Simulation summary

Calculations on Bi3As in Pmm2 with r²SCAN+rVV10 yield a plasma frequency ω<sub>p</sub> of 1.94 eV, an rms Fermi velocity ⟨v_F²⟩^(1/2) of 7.74 ×10⁵ m/s, a bulk resistivity × electron mean free path of 117 ×10⁻¹⁶ Ω m², a lowest plasma frequency ω<sub>p</sub> of 0.96 eV, a largest principal plasma frequency of 3.02 eV and a figure of merit ρλ along the optimal transport axis of 55.8 ×10⁻¹⁶ Ω m².